DFT results

Crystal, System, Theory, Remark, Result
an O vacancy with Mg in place of Hf beside it near the interface of amorphous HfO2 on amorphous SiO2, 0.3 Å into the amorphous HfO2 from interface 1, TASK, one site in one model; the same calculation in HSE06 missed its lab check, transition level above valence band of amorphous HfO2 (0/-2) 4.16 eV
N-decorated O vacancy near the interface of amorphous HfO2 on amorphous Al2O3, "d_int = 0.1 Å (in a-Al2O3, from interface #1)", r²SCAN, one site in one model; includes a wider rearrangement of the stack; the same calculation in HSE06 missed its lab check, transition level above valence band of amorphous HfO2 (+2/+1) 1.42 eV; transition level above valence band of amorphous HfO2 (+1/-1) 1.57 eV